First-principles data

Ni substituting for Al at the metastable form of the coincidence interface of NiAl(110) with N-terminated wurtzite AlN(000-1), one antisite atom per 0.93 nm², matched at 8:11 surface cells, rotated by 12.4°, AlN strained by 3.7% and -2.7%
functional: GGA-PBEsol
remark: not checked against measurements; an idealized interface, with no sites tried inside the AlN; the clean interface may be only metastable
segregation energy from a substitutional site in bulk NiAl (negative if bound) (most stable site): -0.51 eV

S substituting for Ni at the Σ3 (111)[1-10] symmetric tilt grain boundary in NiAl with the CsCl structure, substituting for Ni 1.2 Å from the boundary plane, one solute atom per 0.57 nm²
functional: r²SCAN
remark: not checked against measurements
segregation energy from a substitutional site in bulk NiAl (negative if bound): -1.56 eV

Cl substituting for Al at the NiAl(110)/Si-terminated 3C-SiC(111) coincidence interface, one solute atom per 1.16 nm², matched at 10:14 surface cells, rotated by 10.9°, SiC strained by 1.4% and -0.6%
functional: GGA-PBEsol
remark: not checked against measurements; an idealized interface, with no sites tried inside the SiC
segregation energy from a substitutional site in bulk NiAl (negative if bound) (most stable site): -2.41 eV

P substituting for Ni at the coincidence interface of NiAl(110) with bcc Ta(110), one solute atom per 0.70 nm², matched at 2:3 surface cells, rotated by 0°, Ta strained by 0.1% and 0.1%
functional: GGA-PBEsol
remark: not checked against measurements; an idealized interface, with no sites tried inside the Ta; the solute relaxes over 1 Å off that site
segregation energy from a substitutional site in bulk NiAl (negative if bound) (most stable site): -2.18 eV

substitutional P on Ni sites at the NiAl(110)/O-terminated α-quartz SiO2(0001) coincidence interface, one solute atom per 1.74 nm², matched at 15:8 surface cells, rotated by 30°, SiO2 strained by 2.9% and 0.8%
functional: RPBE
remark: not checked against measurements; an idealized interface, with no sites tried inside the SiO2; the partner has distorted
segregation energy from a substitutional site in bulk NiAl (negative if bound) (most stable site): -3.34 eV